Calculated properties

- LuZn₂(110) (Imma, #74), 7.3 Å film: DFT-HSE06 (remark: doubtful: it includes the strain energy of another functional's geometry) surface energy σ 1.45 J m-2
- NbMoCo₈Al₂ (P3m1, #156), neutral point defect v_Co (site 1 of 4), 36-atom cell: DFT-r2SCAN mean radial displacement of the defect's first coordination shell (positive outward) -0.198 Å, largest displacement magnitude among host-lattice atoms 0.223 Å
- YRhZn(101̄0) (P6̄2m, #189), 18.3 Å film: r²SCAN+rVV10 density of states N(E) averaged over approximately E_F ± 0.2 eV 0.468 states/eV per atom
- MgHf₂Zr (P4mm, #99): DFT-PBEsol c13 63.10 GPa, c33 91.55 GPa, c44 61.47 GPa, Voigt-Reuss-Hill Poisson ratio ν_VRH 0.281, v_L (polycrystal) 3.872 km s⁻¹, isotropic aggregate V_S 2.135 km s⁻¹